We ran r²SCAN on MgNi2Sn (space group Fm-3m) and found that its elastic constant C44 is 88.17 GPa, its Poisson's ratio (Hill average) is 0.315, its longitudinal speed of sound in a polycrystal is 5.171 km/s, its transverse speed of sound in a polycrystal is 2.687 km/s and its elastic Debye temperature is 369.2 K.